DFT results

When unstrained PdTe (NiAs type, P63/mmc) is measured, the band gap is 0 eV (a metal, no gap). With LDA, we obtain for kotulskite (PdTe) (space group P6$_{3}$/mmc, #194) (+2.4% [1-100] uniaxial strain) a theoretical band-gap energy of 0.00 eV. Calculations on Pt5SiP (space group P4/mmm) with PBEsol yield an elastic stiffness constant C$_{33}$ of 335.8 GPa, an elastic stiffness constant C$_{44}$ of 17.59 GPa and a Poisson's ratio from the Hill-averaged bulk and shear moduli of 0.438. Calculations on zinc scandium tin nitride (ZnSc$_{2}$SnN$_{4}$) (space group I-4, #82) with PBEsol yield a lowest ω$_{opt}$(Γ) (< 0 if imaginary) of 151.6 1/cm, a direction-averaged optical dielectric constant of 6.798, an orientationally averaged refractive index in the long-wavelength limit of 2.607 and a signed birefringence (n$_{ε}$ − n$_{ω}$) of 0.003. With r2SCAN+D3(BJ), we obtain for BiSbAlS$_{4}$I (space group Cm, #8) an average electron effective mass of 0.44 m0.